According to PBEsol, Ir3Si (iridium silicide) [I4/mcm] has a density of states N(E) averaged over approximately EF ± 0.4 eV of 0.583 states/eV per atom. At the PBEsol level, the (110) surface of Mn2Ta2O7 (manganese tantalum oxide) [C2/m] (10.5 Å thick layer) (remark: not the ground state) shows an electron affinity of 3.85 eV. According to HSE06, Mo substituting for Hf in HfZrV4 [F-43m] (1 in 4) has a density of states N(E) averaged over approximately EF ± 0.4 eV of 1.367 states/eV per atom. According to PBEsol, the (001) surface of beta-O2Pb [P42/mnm] (8.5 Å thick layer) has a vacuum work function of 6.52 eV. According to r2SCAN, the (110) surface of TaMnFeSn [F-43m] (6.4 Å film) has a vacuum work function of 4.59 eV. At the r2SCAN level, Ta9MoNb2C6 (tantalum molybdenum niobium carbide) [P3m1] (far configuration) shows a lattice constant a of 6.218 Å, a c-axis lattice parameter of 14.77 Å and a closest separation of the Mo atom pair of 4.927 Å. At the LDA level, a Bi dopant on a Sn site (site 5 of 5) in CdSn7O8 (cadmium tin oxide) [Amm2] (7.14% Bi-doped) shows a calculated electronic gap between occupied and empty levels of 0.000 eV. At the r2SCAN level, ordered Cd0.25Hg0.75S [Pm-3m] shows a mass density of 8.342 g/cc, an avg. NN distance rNN of 2.757 Å, a lattice constant a of 5.514 Å, a Cd–neighbour distance averaged over the 6 closest atoms of 2.757 Å and a Hg–neighbour distance averaged over the 6 closest atoms of 2.757 Å.